## La3B2C2As2 in C2/m
HSE12 results
density of electronic states g(E) within roughly 0.2 eV on either side of the Fermi level: 0.174 states/eV per atom

## NbTiMoS6 in P3m1, +1% biaxial strain in the (0001) plane
MS-PBEl results
remark: doubtful: the average over energy may be far from the value at the Fermi level itself, and can even change the other way
density of electronic states g(E) within roughly 0.2 eV on either side of the Fermi level: 0.431 states/eV per atom

## Ti2CoAl3 in R-3m
LAK results
density of electronic states g(E) within roughly 0.2 eV on either side of the Fermi level: 0.797 states/eV per atom

## Sn2Au2Y in P4/nmm, no. 129
r2SCAN results
density of electronic states g(E) within roughly 0.2 eV on either side of the Fermi level: 0.294 states/eV per atom

## GaCo4Fe3 in P4/mmm, no. 123
r²SCAN+SOC results
density of electronic states g(E) within roughly 0.2 eV on either side of the Fermi level: 0.192 states/eV per atom
maximum spin magnetic moment on a single atom: 3.008 μB
largest orbital moment magnitude on any atom: 0.050 μB

## NiCr3Ta2 in R-3m, no. 166
LDA results
density of electronic states g(E) within roughly 0.2 eV on either side of the Fermi level: 1.344 states/eV per atom

## InAuPd2 in P4/mmm, no. 123
SCAN+rVV10 results
density of electronic states g(E) within roughly 0.2 eV on either side of the Fermi level: 0.171 states/eV per atom
average Fermi velocity: 6.430 10⁵ m/s

## Y2PN2 in I4/mmm, no. 139
PBEsol results
density of electronic states g(E) within roughly 0.2 eV on either side of the Fermi level: 0.430 states/eV per atom

## Ir3Te2 in R32, no. 155
LDA results
density of electronic states g(E) within roughly 0.2 eV on either side of the Fermi level: 0.826 states/eV per atom

## Sn6AgNi2 in C2/m, no. 12
LDA results
density of electronic states g(E) within roughly 0.2 eV on either side of the Fermi level: 0.452 states/eV per atom

## InPd7 in I4/mmm, no. 139, external pressure of 2.5 GPa
r2SCAN results
density of electronic states g(E) within roughly 0.2 eV on either side of the Fermi level: 1.170 states/eV per atom

## Rh4MnHf5 in P4/mmm, no. 123
HSE03 results
remark: doubtful
density of electronic states g(E) within roughly 0.2 eV on either side of the Fermi level: 0.508 states/eV per atom